Computed values

r²SCAN+rVV10//rev-vdW-DF2 gives the reaction Rh(acac)(CO)2* → Rh(CH3C(O)CHC(CH2)O)(CO)2* + H* on Rh(211) precovered with 7.9 NH per nm² (1.78 nm² cell, acac: acetylacetonate) (remark: the same calculation in rev-vdW-DF2 missed its lab check on clean surfaces' barriers; the slab's lower magnetic state isn't used; it binds differently on the clean surface) a ΔE_TS relative to the clean surface (gas-phase reference for both) of 3.44 eV. optB88-vdW//rev-vdW-DF2 gives the step HCHO* → HCO* + H* on DMPD-precovered Ru(0001) (1.3 DMPD/nm²) (1.59 nm² cell, dmpd: 2,4-dimethylpentadienyl) (remark: the same calculation in rev-vdW-DF2 missed its lab check on clean surfaces' barriers; the clean surface's cell may differ in width) a ΔE_TS relative to the clean surface (gas-phase reference for both) of 0.08 eV. rev-vdW-DF2 gives the reaction Mo(PF3)6* → Mo(PF3)5* + PF3* on Mo(110) precovered with 8.0 CO per nm² (1.75 nm² cell) (remark: this method missed its lab check on clean surfaces' barriers; the clean surface's value is doubtful) a ΔE_TS relative to the clean surface (gas-phase reference for both) of 0.35 eV. RPBE//rev-vdW-DF2 gives Cl loss from SiH2Cl2* to give SiH2Cl* and Cl* on the Si-terminated (111) facet of NiSi2 already carrying 15.6 Ni adatoms per nm² (A = 1.15 nm²) (remark: it binds differently on the clean surface) a ΔE_TS relative to the clean surface (gas-phase reference for both) of -1.48 eV. RPBE//rev-vdW-DF2 gives the reaction of adsorbed N2H4 with adsorbed F to give adsorbed NH2NH and adsorbed HF on Ir(211) pre-covered with 12.8 F atoms per nm² (A = 1.09 nm²) (remark: the layer rearranges into a higher form than its reference, and a lower one may exist; it binds differently on the clean surface) a ΔE_TS relative to the clean surface (gas-phase reference for both) of 0.78 eV. r²SCAN+rVV10//rev-vdW-DF2 predicts that the elementary step Si2Cl6* → SiCl2SiCl3* + Cl* on the Si termination of tetragonal MoSi2(112) at 4.8 nm⁻² Br precoverage (A = 1.24 nm²) (remark: the same calculation in rev-vdW-DF2 missed its lab check on clean surfaces' barriers; the surface itself rearranges; the layer rearranges into a higher form than its reference, and a lower one may exist; the saddle is mainly another motion than the bond's breaking; the clean surface's value is doubtful) has a ΔE_TS relative to the clean surface (gas-phase reference for both) of 1.50 eV. r²SCAN+rVV10//rev-vdW-DF2 gives the reaction Ti(N(CH3)2)3(Cp)* → Ti(N(CH3)2)2(Cp)* + N(CH3)2* on Si-terminated C54-TiSi2(111) precovered with 17.6 Ti per nm² (A = 1.82 nm²) (remark: the same calculation in rev-vdW-DF2 missed its lab check on clean surfaces' barriers; the surface itself rearranges; it binds differently on the clean surface) a ΔE_TS relative to the clean surface (gas-phase reference for both) of -2.58 eV. RPBE//rev-vdW-DF2 gives the reaction RhCl(CO)2* → Rh(CO)2* + Cl* on Si-terminated MnP-type RhSi(011) (axes b < a < c) precovered with 20.2 Rh per nm² (1.58 nm² cell) (remark: the surface itself rearranges; the clean surface's value is doubtful) a ΔE_TS relative to the clean surface (gas-phase reference for both) of -1.02 eV.